Calculations on orthorhombic Ba₂CdS₅U (Cmc2₁) with HSE06 yield a calculated minimum direct band gap of 2.18 eV.
With r²SCAN, we obtain for triclinic Ca₂CrN₃ (P1̄) a G-modulus of 54.4 GPa, an E-modulus of 140 GPa, a Poisson's ratio of 0.29, a mass per unit volume of 3.55 g/cm³, a bulk modulus of elasticity of 105 GPa and a universal anisotropy index A^U of 0.89.